Calculated properties

formula  symmetry  case  functional  remark  result
IPPt  P3m1  -  PW91  doubtful: it includes the strain energy of another functional's geometry  formation energy per atom -0.1 eV per atom
BiSb2ScTe6  Pm  -  PET-OMAD-S+D3(BJ) (machine-learned potential)  -  bulk modulus 44 GPa
ordered AgGa0.5Al0.5O2  P-3m1  Si on the Al site (Si_Al), 1 in 4  PBEsol  doubtful: it includes the strain energy of another functional's geometry  substitution energy E_sub 1.9 eV
Ca4PAsI2  C2/m  (010) surface, 8.7 Å film  LDA  -  ionization potential (IP) 3.7 eV